Calculated properties

| compound | symmetry | system | theory | magnetization M [Bohr magnetons per atom] | experiment |
|---|---|---|---|---|---|
| CoPt | P-1 | - | DFT (PBEsol) | 1.1 | CoPt (tetragonal, P4/mmm): saturation moment per atom = 1.18 μB |
| Co2PtNi2 | - | (001) film, about 8 Å thick ({110} on the underlying tetragonal axes), with Mn for the outermost Co | DFT (r2SCAN) | 1.6 | - |
| tetragonal Co3ZrSc2 | P4/mmm, No. 123 | - | r²SCAN+rVV10 | 0.2 | - |
| Sr3Co2O4Cl2 | I4/mmm | - | r²SCAN+rVV10 | 0.4 | - |
| CrIrGa2 | Fm-3m | (110) surface, 8.5 Å film | DFT (r2SCAN) | 0.9 | - |
| SrVCoP2 | I-4m2 | (100) surface, 7.6 Å film | DFT (PBEsol) | 0.1 | - |
| (001) tetragonal Pt2Fe surface | I4/mmm, No. 139 | 11.3 Å slab | DFT (LDA) | 1.2 | - |
| rhombohedral Eu2PBr | R-3m, No. 166 | - | HSEsol | 3.5 | - |